Calculated properties

Within mBEEF, Sn substituting for Al in CuAlSSe [I212121] (1 in 8) (remark: doubtful: it includes the strain energy of another functional's geometry) is found to have a substitution energy of 2.85 eV. The (110) surface of CaMgYZn [P4mm] (7.6 Å film) was studied in LDA, where its density of states within about 0.2 eV of the Fermi level equals 1.024 states/eV per atom. orthorhombic SrCaMnSe3 [Cmcm] was studied in PBEsol+DMFT (remark: not the ground state), where its largest lasting moment of a d shell in the paramagnet equals 4.738 μB and its largest instantaneous moment of a d shell equals 4.766 μB. A manganese atom occupying a magnesium lattice site (MnMg) in tetragonal Mg2Pt [I4/mcm] (sublattice concentration 1/16) was studied in HSE06, where its density of states within about 0.4 eV of the Fermi level equals 0.263 states/eV per atom, its spin polarisation near the Fermi level equals -3.87 %, its net spin moment of the cell equals 4.696 μB and its largest spin moment on one atom equals 4.523 μB. A neutral tin monovacancy (VSn) in hexagonal Zr5Sn3S [P6_3/mcm] (36-atom simulation cell) was studied in HSE06, where its density of states within about 0.4 eV of the Fermi level equals 0.435 states/eV per atom. A (100)-oriented film of HfPd2Au6 (thickness ≈ 12 Å, indices referred to the ordered cell, Ag substituted for the outermost Au) was studied in HSE06, where its work function equals 4.19 eV. Within HSE06, a niobium atom occupying a tin lattice site (NbSn) in monoclinic Sr2SnF8 [C2/m] (sublattice concentration 1/4) (remark: doubtful: two programs disagree under PBEsol) is found to have a largest spin moment on one atom of 0.560 μB. A gallium atom occupying a zinc lattice site (GaZn) (site 2 of 2) in tetragonal MnZn3Te4 [P-42m] (sublattice concentration 1/12) was studied in r2SCAN (remark: doubtful: the moment doesn't fit the electron count, so bands are partly filled on this k-mesh), where its net spin moment of the cell equals 0.778 μB and its largest spin moment on one atom equals 4.484 μB.